Computed values

C4H10Cl4S2Te (space group P21) by r²SCAN+rVV10 -> mean Bader charge (C) -0.14 e, mean Bader charge (H) 0.10 e, mean Bader charge (Te) 1.67 e, mean Bader charge (S) 0.04 e, mean Bader charge (Cl) -0.55 e
monoclinic VAl (space group P2₁/m, no. 11) by r2SCAN meta-GGA -> mean Bader charge (V) 0.20 e, mean Bader charge (Al) -0.20 e
Rb2U3Se8 (space group C2/m) by r²SCAN+rVV10 -> mean Bader charge (Rb) 0.83 e, mean Bader charge (U) 2.01 e, mean Bader charge (Se) -0.96 e
ZnMnWO6 (space group P42nm) by r²SCAN+U -> mean Bader charge (Zn) 1.45 e, mean Bader charge (Mn) 2.07 e, mean Bader charge (W) 3.22 e, mean Bader charge (O) -1.12 e
orthorhombic BaAuIn₄ (space group Cmcm, no. 63) by r2SCAN meta-GGA -> mean Bader charge (Ba) 1.19 e, mean Bader charge (Au) -1.17 e, mean Bader charge (In) 0.00 e
orthorhombic La₄Au₂N (space group Cmce, no. 64) by r2SCAN meta-GGA -> mean Bader charge (La) 1.43 e, mean Bader charge (Au) -1.94 e, mean Bader charge (N) -1.82 e
C16H9N3O2 (space group Cc) by r²SCAN+rVV10 -> mean Bader charge (C) 0.19 e, mean Bader charge (H) 0.09 e, mean Bader charge (O) -1.16 e, mean Bader charge (N) -0.52 e
monoclinic KHg₂Np₃Cl₁₂ (space group C2/m, no. 12) by r²SCAN+U -> mean Bader charge (K) 0.89 e, mean Bader charge (Hg) 0.02 e, mean Bader charge (Np) 2.29 e, mean Bader charge (Cl) -0.65 e
Sr2Cu2O5 (space group Ima2) by r2SCAN meta-GGA -> mean Bader charge (Sr) 1.61 e, mean Bader charge (Cu) 1.27 e, mean Bader charge (O) -1.15 e
orthorhombic La₃Pt₄Sn₄ (space group Immm, no. 71) by r2SCAN meta-GGA -> mean Bader charge (La) 1.64 e, mean Bader charge (Pt) -1.27 e, mean Bader charge (Sn) 0.04 e
monoclinic W₂Cr₃B₄ (space group P2₁/c, no. 14) by r2SCAN meta-GGA -> mean Bader charge (W) 0.88 e, mean Bader charge (Cr) 0.78 e, mean Bader charge (B) -1.03 e
orthorhombic La₄Pd₃Zn (space group Pmm2, no. 25) by r2SCAN meta-GGA -> mean Bader charge (La) 1.32 e, mean Bader charge (Pd) -1.44 e, mean Bader charge (Zn) -0.97 e